Calculations on a neutral missing Li atom (v_Li) in RbLiBr2 (rubidium lithium bromide) (Immm) (40-atom supercell, referenced to the pure elements) with DFT (r2SCAN) yield a defect formation enthalpy ΔHf of 4.4 eV.
Calculations on the (1 0 0) facet of NbW8 intermetallic (I4/mmm) (film 19.0 angstroms in thickness) with DFT (PBEsol) yield a computed VBM–CBM gap of 0.0 eV.
With MACE-MPA-0 (machine-learned potential), we obtain for C replacing S (C_S) in cinnabar (mercury(II) sulfide) (1/12 substitution) (remark: doubtful: it includes the strain energy of another functional's geometry) a substitutional energy of 4.9 eV.
With DFT (PBEsol), we obtain for the (0 1 0) facet of La2IrPd intermetallic (Amm2) (film 3.9 angstroms in thickness) a computed VBM–CBM gap of 0.0 eV.
With r2SCAN+SOC, we obtain for a neutral missing vanadium atom (Va_V) in VRu2Zn intermetallic (Fm-3m) (periodic cell with 32 atoms) a DOS within ~0.4 eV of EF of 0.839 states/eV per atom.
Calculations on the (1 1 1) facet of Y3Al intermetallic (Pm-3m) (film 8.2 angstroms in thickness) with DFT (LDA) yield a DOS within ~0.2 eV of EF of 1.402 states/eV per atom.
With optB88-vdW, we obtain for the (11-20) facet of CaScPt2Ga2 intermetallic (P-3m1) (film 8.7 angstroms in thickness) (remark: doubtful: it includes the strain energy of another functional's geometry) a surface energy γ of 1.4 J m-2.
Calculations on the (010) surface of LaCo2Ga5 (Immm) (6.8 Å film) with DFT (PBEsol) yield an electron work function of 4.1 eV.
With r2SCAN+rVV10, we obtain for Se replacing I (Se_I) (site 3 of 3) in W2O3I4 (P-1) (1/16 substitution) an a of 7.478 Å, a lattice constant b of 8.388 Å, a mean nearest-neighbor distance dNN of the dopant site of 2.301 Å and a volumetric strain based on volume per atom of -0.920 %.
Calculations on HfAuIn intermetallic (P-6m2) with OFR2 (remark: doubtful) yield a DOS within ~0.4 eV of EF of 0.478 states/eV per atom.
With DFT (r2SCAN), we obtain for neutral Au on the I site (Au_I) (site 1 of 2) in RbAuI4O12 (C2) (periodic cell with 36 atoms) a mean outward relaxation of the nearest neighbours around the defect of -0.088 Å and a largest displacement magnitude among host-lattice atoms of 0.804 Å.
With DFT (r2SCAN), we obtain for neutral P on the As site (P_As) in La6P3As2Bi (C2/m) (36-atom supercell, referenced to the pure elements) a defect formation enthalpy ΔHf of 0.1 eV.